DFT results

r2SCAN gives CaLa2CoSn (P4/mmm) an abs. cross section per particle volume (small sphere in water, 400–700 nm) of 16 μm²/μm³ and an abs. cross section per particle volume (small sphere in water, 700–1350 nm) of 5.9 μm²/μm³.

r2SCAN predicts that Y3CmS6 (No. 11) has an average Y Bader charge of 2.04 e, a ⟨q_Bader⟩(Cm) of 1.89 e and an average S Bader charge of -1.34 e.

r2SCAN gives Ti2MnAu (No. 123) a calculated energy band gap of 0.00 eV.

HSE06 predicts that RbCrF4 (No. 15) has a calculated Eg (direct) of 5.02 eV.

r2SCAN predicts that La3In3Ga (No. 12) has a number of electrons in occupied 5d states per La atom of 2.1, a lanthanum 5d band centre (filled states only, Fermi level at zero) of -1.45 eV, a number of electrons in occupied 4f states per La atom of 0.1, a lanthanum 4f band centre (filled states only, Fermi level at zero) of -1.02 eV, a number of electrons in occupied 5s states per In atom of 1.1 and an indium 5s band centre (filled states only, Fermi level at zero) of -5.32 eV.

HSE06 predicts that CeSbTe (No. 129) has a calculated energy band gap of 0.00 eV.

r²SCAN with spin–orbit coupling predicts that Cs2Mg3F8 (No. 12) has a spin-splitting energy ΔE (VB) of 0.00 meV, a spin-splitting parameter α of the valence band of 0.00 eV Å, a CB spin splitting of 0.00 meV and a spin-splitting coefficient αCB of 0.00 eV Å.

r²SCAN+rVV10 gives SrSb2Te4 (No. 63) an electron DOS mass mde of 0.27 m_e, a Nc at room temperature of 3.4e+18 cm^-3, a splitting between the lowest and second-lowest conduction bands of 0.00 eV, an effective mass of holes of 0.31 m_e, a mdh* of 0.62 m_e and a valence band effective density of states Nv at room temperature of 1.2e+19 cm^-3.

r2SCAN predicts that Y3IrAl3GeSi (P-6) has an interband ε2 averaged over 800–2500 nm of 11.

r2SCAN gives ThSc4Mg3 (P4/mmm) a reflectivity (450 nm) of 64 %, a reflectivity (550 nm) of 62 %, a reflectivity (633 nm) of 61 % and a reflectivity (650 nm) of 61 %.

r2SCAN gives Y7Zn3 (No. 38) a mean atoms-in-molecules (AIM) basin volume for Y of 24.0 Å3 and a mean atoms-in-molecules (AIM) basin volume for Zn of 32.3 Å3.

r2SCAN gives Y2RhGa2 (No. 12) an abs. cross section per particle volume (small sphere in water, 400–700 nm) of 21 μm²/μm³ and an abs. cross section per particle volume (small sphere in water, 700–1350 nm) of 5.9 μm²/μm³.

r²SCAN+rVV10 predicts that La2Ir2Te (No. 194) has a plasma frequency of 1.71 eV, an rms Fermi velocity ⟨v_F²⟩^(1/2) of 3.31 ×10⁵ m/s, a product of resistivity and mean free path of 63.8 ×10⁻¹⁶ Ω m², a smallest intraband plasma frequency of 1.67 eV, a largest intraband plasma frequency of 1.77 eV and a ρ0λ along the best axis of 52.8 ×10⁻¹⁶ Ω m².

r2SCAN gives ErGa (No. 63) a single-crystal elastic constant C11 of 121 GPa, a single-crystal elastic constant C12 of 45.6 GPa, a single-crystal elastic constant C13 of 56.4 GPa, a single-crystal elastic constant C22 of 155 GPa, a single-crystal elastic constant C23 of 38.4 GPa and a single-crystal elastic constant C33 of 133 GPa.

r2SCAN predicts that CaPb2PtO6 (No. 65) has an electronic DOS at the Fermi energy of 0.13 per eV per atom.

r2SCAN gives V8Mn2Co (No. 12) a product of resistivity and electron mean free path along the least favourable axis of 14.1 ×10⁻¹⁶ Ω m² and a transport spin polarisation of -31 %.